r²SCAN predicts that the 14 O atoms (those within 4 Å of the defect) at an O vacancy (charge 0; the missing O was bonded to 1 In, 1 Ga and 1 Zn; nearest metals In at 1.8 Å, Zn at 1.9 Å, Ga at 2.3 Å, In at 2.9 Å and In at 3.5 Å) in amorphous InGaZnO4 (remark: not checked against measurements; a learned potential made the glass) has a mean O 1s binding energy shift in the initial-state approximation, relative to the same atoms without the defect of 0.06 eV.